Calculated properties

* gas-phase reaction Al(CH3)3 + Si(NH2)(OSiH3)3 → Al(NHSi(OSiH3)3)(CH3)2 + CH4, second reactant: a molecular model of an amino group on oxide; surface modeled: silicon oxynitride: ωB97X-D3(BJ) (remark: the new group bends back onto the metal, which a surface may not allow) Al-N Mayer BO (bond formed, product 1) 0.82